Simulation summary

crystal, space group, system, method, electron effective mass [m0]
TlKCdO2, I4mm, -, DFT-PBEsol, 0.99
CsPbAs, R3m, -, TASK, 0.28
Li3AgH4Se2S2, P1, 1 + 1 superlattice, DFT-HSE06, 0.39
ZrGeO4, I41/amd, -, MS2, 0.58
ordered Mg0.75Zn0.25S0.5Te0.5, Pmm2, -, DFT-r2SCAN, 0.25
ordered Si0.5Ge0.5S2, P21, -, r2SCAN+D3(BJ), 0.97
CaTlSeBr, R3m, -, DFT (LDA), 1.29
ordered InSe0.5S0.5, Pmn21, 2 + 2 superlattice, DFT-HSE06, 0.30
Li3AgH4S4, P2, -, DFT-PBEsol, 0.45
Cs2AuCuTeSe, Cm, 1 + 1 superlattice, DFT-HSE06, 0.39
Sc2VPO8, I-4m2, 1 + 1 superlattice, OFR2, 1.58
SnMgSeTe, P63mc, -, DFT-PBEsol, 0.31
CaMgPb2P4, I-4, 1 + 1 superlattice, TASK, 0.29
BiSbO4, I41/a, -, DFT (LDA), 0.72
GaVO4, I-4, -, DFT-r2SCAN, 1.90
BaHOBr, P63mc, -, DFT-HSE06, 0.37